DFT results

A gain peak (mostly the antisymmetric deformation of BH3 bonded to Si) in the infrared difference spectrum (after less before, reacting groups only, field normal to the surface, 20 cm-1 line width) of the step B2H6(g) → BH3* + BH3(g) (at two neighbouring top atoms (bare Si and bare Si)) on otherwise H-saturated Si(111) surface (1.2 nm² cell) was studied in r²SCAN+rVV10 (remark: not checked against measurements; the product may have lower forms), where its IR band strength gained per cell, quoted for a single line with the same peak height equals 3.9 km/mol.
Within r²SCAN+rVV10, a gain peak (mostly the symmetric C-H stretch of CH2 bonded to two C; the higher in wavenumber of 2 such) in the infrared difference spectrum (after less before, reacting groups only, field normal to the surface, 20 cm-1 line width) of the step O-H* + Ir(EtCp)(cod) → O-Ir(cod)* + EtCpH (cod = 1,5-cyclooctadiene) on SiO₂(101) (α-cristobalite, 4.9 single silanols/nm²) (1.6 nm² cell) (remark: not checked against measurements; the product may have lower forms) is found to have an IR band strength gained per cell, quoted for a single line with the same peak height of 53 km/mol.